r2SCANh gives Ba<sub>2</sub>WMoO<sub>8</sub> (I-4, no. 82) a mean atomic volume of 16.7 Å^3/atom.
PBEsol gives half-Heusler NbRuSb a mean atomic volume of 19.2 Å^3/atom.
r2SCAN0 predicts that Cd4Zn2Se5Te (P3m1) (at 0.5 GPa) has a mean atomic volume of 27.3 Å^3/atom.
MACE-MPA-0 (machine-learned potential) gives Ta<sub>5</sub>Pd (Cmmm, no. 65) a mean atomic volume of 17.7 Å^3/atom.
r2SCAN gives Ag<sub>3</sub>Cd<sub>2</sub>BiO<sub>6</sub> (C2/m, no. 12) ((010) plane strained biaxially by -2%) a mean atomic volume of 15.4 Å^3/atom.
HSE06 predicts that SrAlF<sub>6</sub> (Fm-3m, no. 225) has a mean atomic volume of 18.7 Å^3/atom.
r2SCAN gives PtAg<sub>2</sub>CuAl<sub>4</sub> (P3m1, no. 156) a mean atomic volume of 15.9 Å^3/atom.
mBEEF predicts that Zr<sub>4</sub>NiRu (I422, no. 97) has a mean atomic volume of 19.1 Å^3/atom.
PET-OMat-S (machine-learned potential) gives Ti<sub>4</sub>C<sub>2</sub>SbAs (P-6m2, no. 187) a mean atomic volume of 14.2 Å^3/atom.
r2SCAN gives NiAs-type AlP (P6<sub>3</sub>/mmc, no. 194) (at a pressure of 2 GPa) a mean atomic volume of 15.7 Å^3/atom.
PET-OMAD-S (machine-learned potential) predicts that Al<sub>4</sub>PAsSb<sub>2</sub> (R3m, no. 160) has a mean atomic volume of 25.2 Å^3/atom.
HSE06 gives Sr<sub>2</sub>GeO<sub>4</sub> (I4/mmm, no. 139) a mean atomic volume of 13.0 Å^3/atom.